{"formula": "Ir2BaB2", "sg": "I4/mmm, tetragonal", "case": "electrons in the conduction band", "xc": "HSE06 + spin-orbit coupling", "Seebeck coefficient at 600 K and a carrier concentration of 1e+18 cm⁻³ [μV/K]": 7, "Seebeck coefficient at 600 K and a carrier concentration of 1e+19 cm⁻³ [μV/K]": 7, "Seebeck coefficient at 600 K and a carrier concentration of 1e+20 cm⁻³ [μV/K]": 7, "Seebeck coefficient at 600 K and a carrier concentration of 1e+21 cm⁻³ [μV/K]": 9}
{"formula": "triclinic WO3", "sg": "P-1", "case": "electrons", "xc": "HSE06 + spin-orbit coupling", "Seebeck coefficient at 600 K and a carrier concentration of 1e+18 cm⁻³ [μV/K]": -621, "Seebeck coefficient at 600 K and a carrier concentration of 1e+19 cm⁻³ [μV/K]": -422, "Seebeck coefficient at 600 K and a carrier concentration of 1e+20 cm⁻³ [μV/K]": -225, "Seebeck coefficient at 600 K and a carrier concentration of 1e+21 cm⁻³ [μV/K]": -58}
{"formula": "Ta2Ba2O7", "sg": "C2/m, monoclinic", "case": "free holes", "xc": "r²SCAN + spin-orbit coupling", "Seebeck coefficient at 600 K and a carrier concentration of 1e+18 cm⁻³ [μV/K]": 787, "Seebeck coefficient at 600 K and a carrier concentration of 1e+19 cm⁻³ [μV/K]": 589, "Seebeck coefficient at 600 K and a carrier concentration of 1e+20 cm⁻³ [μV/K]": 391, "Seebeck coefficient at 600 K and a carrier concentration of 1e+21 cm⁻³ [μV/K]": 198}
{"formula": "orthorhombic SiP2", "sg": "Pbam", "case": "electrons", "xc": "HSE06 + spin-orbit coupling", "Seebeck coefficient at 600 K and a carrier concentration of 1e+18 cm⁻³ [μV/K]": -657, "Seebeck coefficient at 600 K and a carrier concentration of 1e+19 cm⁻³ [μV/K]": -460, "Seebeck coefficient at 600 K and a carrier concentration of 1e+20 cm⁻³ [μV/K]": -269, "Seebeck coefficient at 600 K and a carrier concentration of 1e+21 cm⁻³ [μV/K]": -106}
{"formula": "Y3Ba2Si2O8F5", "sg": "Pba2, orthorhombic", "case": "free holes", "xc": "HSE06 + spin-orbit coupling", "remark": "The holes are so heavy that they may hop rather than move in bands, which the calculation assumes", "Seebeck coefficient at 600 K and a carrier concentration of 1e+18 cm⁻³ [μV/K]": 766, "Seebeck coefficient at 600 K and a carrier concentration of 1e+19 cm⁻³ [μV/K]": 568, "Seebeck coefficient at 600 K and a carrier concentration of 1e+20 cm⁻³ [μV/K]": 369, "Seebeck coefficient at 600 K and a carrier concentration of 1e+21 cm⁻³ [μV/K]": 165}
{"formula": "orthorhombic barium metasilicate", "case": "free holes", "xc": "HSE06 + spin-orbit coupling", "remark": "The holes are so heavy that they may hop rather than move in bands, which the calculation assumes", "Seebeck coefficient at 600 K and a carrier concentration of 1e+18 cm⁻³ [μV/K]": 827, "Seebeck coefficient at 600 K and a carrier concentration of 1e+19 cm⁻³ [μV/K]": 629, "Seebeck coefficient at 600 K and a carrier concentration of 1e+20 cm⁻³ [μV/K]": 431, "Seebeck coefficient at 600 K and a carrier concentration of 1e+21 cm⁻³ [μV/K]": 234}
{"formula": "SnTiY2O7", "sg": "Imma, orthorhombic", "case": "free holes", "xc": "r²SCAN + spin-orbit coupling", "Seebeck coefficient at 600 K and a carrier concentration of 1e+18 cm⁻³ [μV/K]": 769, "Seebeck coefficient at 600 K and a carrier concentration of 1e+19 cm⁻³ [μV/K]": 571, "Seebeck coefficient at 600 K and a carrier concentration of 1e+20 cm⁻³ [μV/K]": 378, "Seebeck coefficient at 600 K and a carrier concentration of 1e+21 cm⁻³ [μV/K]": 204}
{"formula": "CuLaBaTeS2", "sg": "Cmcm, orthorhombic", "case": "electrons in the conduction band", "xc": "HSE06 + spin-orbit coupling", "Seebeck coefficient at 600 K and a carrier concentration of 1e+18 cm⁻³ [μV/K]": -539, "Seebeck coefficient at 600 K and a carrier concentration of 1e+19 cm⁻³ [μV/K]": -342, "Seebeck coefficient at 600 K and a carrier concentration of 1e+20 cm⁻³ [μV/K]": -158, "Seebeck coefficient at 600 K and a carrier concentration of 1e+21 cm⁻³ [μV/K]": -44}
{"formula": "Ba2TeF2", "sg": "I4/mmm, tetragonal", "case": "electrons in the conduction band", "xc": "r²SCAN + spin-orbit coupling", "Seebeck coefficient at 600 K and a carrier concentration of 1e+18 cm⁻³ [μV/K]": -550, "Seebeck coefficient at 600 K and a carrier concentration of 1e+19 cm⁻³ [μV/K]": -354, "Seebeck coefficient at 600 K and a carrier concentration of 1e+20 cm⁻³ [μV/K]": -172, "Seebeck coefficient at 600 K and a carrier concentration of 1e+21 cm⁻³ [μV/K]": -63}
{"formula": "ordered Mg0.8Zn0.2O", "sg": "C2/m, monoclinic", "case": "free holes", "xc": "r²SCAN + spin-orbit coupling", "Seebeck coefficient at 600 K and a carrier concentration of 1e+18 cm⁻³ [μV/K]": 801, "Seebeck coefficient at 600 K and a carrier concentration of 1e+19 cm⁻³ [μV/K]": 603, "Seebeck coefficient at 600 K and a carrier concentration of 1e+20 cm⁻³ [μV/K]": 406, "Seebeck coefficient at 600 K and a carrier concentration of 1e+21 cm⁻³ [μV/K]": 216}
{"formula": "ordered SnTe0.2Se0.8", "sg": "C2/m, monoclinic", "case": "electrons in the conduction band", "xc": "HSE06 + spin-orbit coupling", "Seebeck coefficient at 600 K and a carrier concentration of 1e+18 cm⁻³ [μV/K]": -36, "Seebeck coefficient at 600 K and a carrier concentration of 1e+19 cm⁻³ [μV/K]": -152, "Seebeck coefficient at 600 K and a carrier concentration of 1e+20 cm⁻³ [μV/K]": -152, "Seebeck coefficient at 600 K and a carrier concentration of 1e+21 cm⁻³ [μV/K]": -55}
{"formula": "nalipoite (Li2NaPO4)", "case": "free holes", "xc": "HSE06 + spin-orbit coupling", "remark": "The holes are so heavy that they may hop rather than move in bands, which the calculation assumes", "Seebeck coefficient at 600 K and a carrier concentration of 1e+18 cm⁻³ [μV/K]": 832, "Seebeck coefficient at 600 K and a carrier concentration of 1e+19 cm⁻³ [μV/K]": 634, "Seebeck coefficient at 600 K and a carrier concentration of 1e+20 cm⁻³ [μV/K]": 436, "Seebeck coefficient at 600 K and a carrier concentration of 1e+21 cm⁻³ [μV/K]": 239}